DFT results

When vanadium-doped R3m InGaZnO4 with a dopant concentration of 1.4×10²¹ cm⁻³ (11.1% of the zinc sites) (crystal with separate Ga and Zn layers, neutral dopants in a periodic supercell, undoped r2SCAN lattice parameters, without SOC) is calculated with LAK on r²SCAN geometries (remark: not checked against measurements), the share of the conduction band edge on V is 0.6 % and the spin splitting of the conduction band edge (minority minus majority) is 0.013 eV. When Si3Ge (P-4m2) with a substitutional V concentration of 7.5×10²⁰/cm³ (2.08% of Si lattice sites) (ordered alloy, neutral dopant supercell, mm2 site bonded to 2 Si and 2 Ge, cell not relaxed after doping (undoped r2SCAN lattice), no spin-orbit) is calculated with TASK on r²SCAN geometries (remark: not checked against measurements; another form is close in energy, and other methods may prefer it), the share of the conduction band edge on V is 1.3 % and the spin splitting of the conduction band edge (minority minus majority) is 0.008 eV. We ran TASK on r²SCAN geometries on the F-43m SiGe host with vanadium incorporated at 1.56% of the germanium lattice positions (3.7×10²⁰ cm⁻³) (ordered alloy, neutral dopants in a periodic supercell, undoped r2SCAN lattice parameters, without SOC) (remark: not checked against measurements) and found that its share of the conduction band edge on V is 15 % and its spin splitting of the conduction band edge (minority minus majority) is -0.038 eV.